Calculated properties

1. Mn5Ga3 (P4/mmm): r²SCAN with spin-orbit coupling in second variation μ_orb of the most magnetic atom (r2SCAN) 0.001 Bohr magnetons